Task: estimate the transition-state theory with Eckart tunneling on PBE0-D3(BJ)//ωB97X-D3(BJ) (ωB97X-V for some structures) result for the gas-phase formation of W(CH3)Br4 and Al(CH3)2Br from WBr5 and Al(CH3)3 via ligand exchange (remark: not checked against measurements; part of the path wasn't followed, so the barrier may be higher; overstated, as the saddle lies below the reactants; strong spin-orbit coupling is left out).
Answer: log₁₀ of the rate coefficient in cm³ molecule⁻¹ s⁻¹ at 100 °C in the high-pressure limit -10.9, log₁₀ of the rate coefficient in cm³ molecule⁻¹ s⁻¹ at 200 °C in the high-pressure limit -11.8, log₁₀ of the rate coefficient in cm³ molecule⁻¹ s⁻¹ at 300 °C in the high-pressure limit -12.4 and log₁₀ of the rate coefficient in cm³ molecule⁻¹ s⁻¹ at 400 °C in the high-pressure limit -12.8

Task: estimate the r2SCAN+rVV10 on rev-vdW-DF2 geometries result for an ordered monolayer of the thiol C12H26S (R-SH → RS* + ½ H2, R = dodecyl) on adsorbate-free ZrN(100) (remark: this kind of calculation missed its lab check).
Answer: coverage Γ of lowest E per molecule (tested at 3.18, 3.82 and 4.77) 3.82 molecules/nm²

Q: What does PBEsol ΔSCF on r2SCAN+rVV10 geometries give for a Cl atom (bonded to Hf of the surface) of reacted PCl3 (split into Cl2P (on Hf and O) and Cl (on Hf)) on hydroxylated monoclinic HfO2(-111), with 2.3 terminal OH and 2.3 bridging OH per nm² (coverage 0.76 per nm²) (remark: not checked against measurements; other products may be lower)?
A: The Cl 2p3/2 core-level shift (CLS) from the line of Cl bound to P in gas-phase PCl3 is -3.53 eV.

Q: What does optB88-vdW//rev-vdW-DF2 give for CH2NCH2(ads) → CH2NCH(ads) + H(ads) on Al-terminated Ni2Al3(10-11) (remark: the same calculation in rev-vdW-DF2 missed its lab check)?
A: The forward barrier E_a,fwd, referenced to the adsorbed reactant is 0.74 eV.

Q: What does DFT-r2SCAN give for an O atom (bonded to 3 Ga; 3.49 Å from the defect) at an O vacancy with two H 2.7 and 4.2 Å away (charge +2; as one H on metal and a hydroxyl; the missing O was bonded to 3 Ga; the metals nearest to the vacant site are Ga at 2.0 Å, Ga at 2.1 Å, Ga at 2.4 Å, Ga at 2.8 Å and Ga at 3.4 Å) in amorphous Ga-Zn oxide (Ga:Zn = 5:1) (remark: such values missed their lab check; a learned potential made the glass)?
A: The C_Q(¹⁷O) is 5.46 MHz and the η (EFG) is 0.28.

Task: estimate the RPBE//rev-vdW-DF2 result for the reaction SiIN(C(CH3)(NCH3))(CH3)* → Me-amd* + SiI* on Sc/Si-terminated ScSi(010) (axes c < a < b) (Me-amd: N,N'-dimethylacetamidinate) (remark: not checked against measurements).
Answer: reaction energy with each species adsorbed separately -1.79 eV

Task: estimate the r2SCAN (VASP) result for substitutional O on the Sb site at the (111) intrinsic stacking fault in indium antimonide (InSb) (F-43m, No. 216) (defect charge of +1) (remark: not checked against measurements; the reference site may not be converged; uncertain by about 0.005 eV from the potential step across the fault).
Answer: dopant segregation energy at the site closest to the fault plane, taken from the side of the polar fault with the lower dopant energy, negative values meaning segregation is favored -0.052 eV

Task: estimate the HSE06 on r2SCAN geometries result for a Ga atom (bonded to 4 O at 1.81 to 1.95 Å) in a-In–Ga–Zn–O with cation ratio In:Ga:Zn = 1:2:1 (sample 5, generated by quenching, no defect introduced) (remark: such values missed their lab check; a learned potential made the glass).
Answer: C_Q (e²qQ/h) of ⁷¹Ga 24.0 MHz

Task: estimate the rev-vdW-DF2 result for the elementary step Al(C2H5)3* → Al(C2H5)2* + C2H5* on Al3Sc(111) (Al/Sc termination) precovered with 2.5 Cp per nm² (lateral cell area: 2.03 nm²).
Answer: length of the breaking Al-C bond in the transition state 2.63 Å, magnitude of the imaginary frequency at the transition state in the rigid-slab approximation 80 cm⁻¹, transition-state net Bader charge of the adsorbate -0.87 e and ZPE correction to E_a,fwd 0.00 eV

Q: What does PBE0-D3(BJ)//ωB97X-D3(BJ) give for the vapor-phase protolysis SiH2(CH3)(N(CH3)2) + H2 -> SiH3N(CH3)2 + CH4 (remark: the same calculation in ωB97M-V missed its lab check on activation energies)?
A: The 298 K activation enthalpy for the singlet channel measured from the separated-reactant asymptote is 251.3 kJ/mol.

Task: estimate the HISS result for O-site N near the boundary between SiO2 and polar-face 4H-SiC (0.9 Å into the a-SiO2 from interface 1, (0001) Si face of 4H-SiC in contact with SiO2, bonded to 2 Si) (remark: one site in one model; its rebonding leaves an atom further out short of a bond; the same calculation in HSE06 missed its lab check).
Answer: defect effective U parameter centered on charge state 0 1.33 eV

Task: estimate the r2SCAN on HSE06 geometries result for B on C's site next to Ge on C's site in C (Fd-3m) (charge 0, spin 1/2, about C3v symmetry).
Answer: summed spin population Σρ(B) 0.27 electrons, summed spin population Σρ(C) 0.55 electrons and summed spin population Σρ(Ge) 0.17 electrons

Task: estimate the PBEsol on HSE06 geometries result for a complex of a substitutional Sc impurity at the Hf site and a substitutional La impurity at the Zr site (Sc(Hf)–La(Zr)) in ordered Hf0.5Zr0.5O2 (Pc, No. 7) (polar orthorhombic phase, Hf and Zr in alternate (001) planes, charge -1, spin 1/2, about C1 symmetry, nucleus: Sc with 7 O at 2.03 to 2.40 Å, part of the defect, 2.09 Å from the atom with the most spin) (remark: this charge is never the stable one).
Answer: spin density integrated over the atom's Voronoi cell -0.006 electrons

Q: What does ωB97X-D3(BJ) give for gaseous Sc(Me-amd)2I (Me-amd: N,N'-dimethylacetamidinate)?
A: The dipole moment is 4.48 D.

Q: What does ωB97M-V/SMD//B3LYP-D4 with no outer waters give for the monocation [Hg(C2HO4)(H2O)5]⁺ in water solution (octahedral, singlet, ligand bound by 1 carboxyl O, protonated at carboxyl O; ligand, in any protonation state: oxalate)?
A: The orbital energy of the HOMO is -10.319 eV, the ε_LUMO (orbital may be diffuse) is -0.218 eV, the implicit solvation energy is -424.9 kJ/mol and the μ (center-of-mass origin) is 21.13 D.

Task: estimate the DFT-HSE06 result for interstitial O near the SiO2/Si0.75Ge0.25(001) interface, with Si0.75Ge0.25 strained to match Si (d = 1.9 Å into a-SiO2 (interface 1), coordination 1 Ge + 2 Si for charge +1 and 2 Si for charge -2) (remark: one site in one model).
Answer: net spin magnetic moment in charge state -1 1 μB, nearest-neighbor distance of the O atom, to Si, charge state -1 1.609 Å, IAO atomic charge of O for the defect in charge state -1 -0.94 e and Hirshfeld spin population of the most spin-polarized atom, Ge, charge state -1 0.45 μB

Q: What does harmonic transition-state theory on RPBE//rev-vdW-DF2 give for the reaction Hf(CH3O)(MeCp)2(CH3)* → Hf(CH3O)(MeCp)2* + CH3* on Si-terminated HfSi(210) (axes b < c < a) (remark: the reactant is unbound in this method, so this means little)?
A: The log10(k_f/s⁻¹) at 200 °C is 5.8, the log10(k_f/s⁻¹) at 300 °C is 7.1 and the log10(k_f/s⁻¹) at 400 °C is 8.0.

Q: What does RPBE//r2SCAN+rVV10 give for the reaction Zr* + 4 F* + 3 H2O(g) → ZrF(OH)3(g) + 3 HF(g) at the added Zr atom (originally bonded to 6 F) on β-ZrF4(100) decorated with a single ZrF4 unit (A = 1.54 nm² per surface cell) (remark: r2SCAN+rVV10 missed its lab check on which materials etch)?
A: The energy change of the overall reaction per etched atom is 1.60 eV.

Q: What does ωB97M-V/SMD//B3LYP-D4 give for the second transition state in the aqueous cleavage of the Si-O bond of Si(CH2CH2CF3)(CH3)2-OSiH3 (a cluster model of a silylated oxide or low-k film) by water (3 further explicit waters, in pure water, associative path; at this point: Si-O breaks and H transfer)?
A: The Si(central)–O(leaving) Wiberg index is 0.29, the IAO net charge q(Si) of the central atom is 1.54 e and the intrinsic atomic orbital (IAO) charge of the departing oxygen is -1.03 e.

Q: What does TASK on r2SCAN+rVV10 geometries give for γ-polytype InSe (R3m) where Zn occupies 3.12% of the In sites, dopant density 5.3 × 10²⁰ cm⁻³ (no SOC, bulk layered, periodic neutral dopants at the undoped r2SCAN+rVV10 lattice constants, 3m site beside 3 Se and 1 In, lower half of the layer in z) (remark: the same calculation in HSE06 missed its lab check; another form is close in energy, and other methods may prefer it)?
A: The rigid-band optical effective mass of the undoped host along the c axis at the same hole density is 0.273 m_e and the optical effective mass in the plane normal to c of the pure host with the Fermi level rigidly shifted to give the same hole density is 1.32 m_e.

Task: estimate the RPBE on r2SCAN geometries result for Ru-site Nb in amorphous Ru37Ta37N26 (mean across local environments, one per site) (remark: not checked against measurements; a learned potential made the glass; only 2 sites gave a value).
Answer: substitutional formation energy referenced to bulk Nb and bulk Ru 0.00 eV

Q: What does LDA on PBEsol geometries give for randomly distributed substitutional Mg on Ru sites in ruthenium (Ru) (P63/mmc, No. 194) (N_defects/N_sites = 6.2/100)?
A: The N(E_F) is 0.83 states/(eV atom).

Task: estimate the DFT-r2SCAN result for the Si surface vacancy on C11b MoSi2(110) with Mo/Si termination (ideal bulk termination) (remark: this method missed its lab check on pure metals' adatoms; this ideal face wouldn't be stable in equilibrium).
Answer: E_m (∥ [-110]) 0.63 eV and E_m⊥, migration barrier perpendicular to the [-110] direction 0.71 eV

Q: What does DFT-r2SCAN give for a free-standing [010] nanowire (d = 0.61 nm) of Ru2Si (Pnma, No. 62) (9 atoms per unit cell, composition Ru6Si3) (remark: this method missed its lab check on elements' work functions; magnetic here, unlike the bulk, perhaps spuriously)?
A: The workfunction ϕ is 4.22 eV.

Q: What does DFT (LDA) give for rock salt Al0.67Sc0.33N with Ca on 8.33% of the cation sites and Hf on 8.33% of the cation sites (stress-free, one quasi-random Al24Sc16Hf4Ca4N48 cell) (remark: the same calculation in r2SCAN+rVV10 missed its lab check)?
A: The relative energy with respect to the wurtzite phase is -37.1 meV per formula unit.

Q: What does r2SCAN+rVV10 with HSE06 band edges give for Ba on Hf's site in 1T-HfS2 (P-3m1)?
A: The most positive thermodynamically stable charge state is 2 e.

Q: What does DFT-HSE06 give for a complex of a substitutional O impurity at the N site and a substitutional C impurity at the B site (O(N)–C(B)) in cubic boron nitride (charge +1, spin 1/2, about C3v symmetry, nucleus: N with 1 C at 1.44 Å and 3 B at 1.58 to 1.60 Å, 1.44 Å from the atom with the most spin, mean of 3 alike)?
A: The ¹⁴N A-tensor eigenvalue of smallest magnitude is -1.33 MHz, the intermediate-magnitude principal value of the ¹⁴N hyperfine tensor is -6.96 MHz, the A(¹⁴N) principal value (largest in magnitude) is -7.61 MHz and the core polarisation term of the ¹⁴N isotropic HFCC is -0.27 MHz.

Q: What does DFT-r2SCAN give for one B atom captured by the Ta monovacancy in tantalum hemicarbide (Ta2C) (P-3m1, No. 164) (B adjacent to 1 C and 4 Ta)?
A: The shortest B-C interatomic distance is 1.92 Å, the shortest B-Ta interatomic distance is 2.30 Å and the distance from B to the nearest ideal Ta lattice site (vacant) is 1.41 Å.

Task: estimate the PBEsol ΔSCF on r2SCAN+rVV10 geometries result for an N atom (in C6H18HfN3; bonded to 2 C and Hf) of reacted HfCp(NMe2)3 (split into C6H18HfN3 (on Si and Ti) and C5H5 (on Ti)) on clean C54-TiSi2(001) (areal coverage of 0.64 per square nanometer) (remark: not checked against measurements; the thin slab distorts; the surface is metastable, as it has a lower form; other products may be lower; the hole is probably overscreened in this small cell; a charge-transfer final state, so the main line may lie higher).
Answer: core-level N 1s binding-energy shift (relative to N bonded to 2 C and Hf in gaseous HfCp(NMe2)3, a mean over 3 such atoms, after adding the adsorbate-free surface's work function) -0.96 eV

Q: What does r2SCAN ΔSCF on r2SCAN+rVV10 geometries give for an F atom (bonded to C; one of 5 alike) of intact adsorbed hexafluoroacetylacetone (enol) on bare monoclinic ZrO2(-111) (coverage 0.75 per nm²) (remark: not checked against measurements; at best metastable, as a reacted form is lower)?
A: The F 1s binding energy shift with respect to F bonded to C in Hhfac vapor, average of 5 like atoms is -1.38 eV, the initial-state part of the F 1s shift (relative to F bonded to C in gaseous Hhfac, a mean over 5 such atoms) is -0.29 eV and the final-state (screening) part of the F 1s shift (relative to F bonded to C in gaseous Hhfac, a mean over 5 such atoms) is -1.09 eV.

Q: What does PBEsol ΔSCF on r2SCAN+rVV10 geometries give for a C atom (bonded to 3 H and N; one of 8 alike) of intact adsorbed Ti(NMe2)4 on clean (111) surface of iridium (areal coverage of 0.98 per square nanometer) (remark: not checked against measurements)?
A: The core-level C 1s binding-energy shift (relative to C bonded to 3 H and N in gaseous Ti(NMe2)4, a mean over 8 such atoms, after adding the adsorbate-free surface's work function) is -0.01 eV.

Q: What does PBEsol + harmonic transition-state theory on rescaled r2SCAN geometries and vibrations give for B(i) migration in tantalum disilicide (TaSi2) (P6222, No. 180) (fast-diffusion direction, parallel to the (001) plane) (remark: not checked against measurements; most of the impurity would be trapped at vacancies, so a measured diffusivity would be lower)?
A: The base-10 logarithm of the diffusivity D (m²/s) at 100 °C is -32.6, the base-10 logarithm of the diffusivity D (m²/s) at 400 °C is -20.6, the base-10 logarithm of the diffusivity D (m²/s) at 800 °C is -15.0, the Arrhenius activation energy E_a of diffusion at 400 °C is 1.99 eV and the log10 D_0 (D_0 in m²/s, T = 400 °C) is -5.7.